Calculated properties

Mo(NMe2)4 adsorbed on Ru(0001), with a full layer of H in fcc hollows, molecular adsorption, coverage 0.99 nm⁻² / r2SCAN+rVV10 (remark: at best metastable, as a reacted form is lower in r2SCAN+rVV10) / shortest nonbonded H···Ru distance between adsorbate H and surface Ru 2.98 Å / largest-magnitude change in Mo-N bond length on adsorption (signed) -0.028 Å